Simulation summary

Q: What does r2SCAN give for the (101) face of MoRe5Ti4 [P4/mmm]?
A: The vacuum work function is 3.68 eV.

Task: estimate the r2SCAN result for the (10-2) face of BNOSr [P21/c].
Answer: E_surf 0.79 J m⁻²

Q: What does DD-RSH-CAM with spin-orbit coupling give for AgInS4Si [I-4]?
A: The calculated Eg^dir − Eg (DD-RSH-CAM) is 0.30 eV.

Q: What does HSE06 give for cubic double perovskite strontium aluminum tantalate?
A: The calculated minimum direct energy gap is 5.23 eV.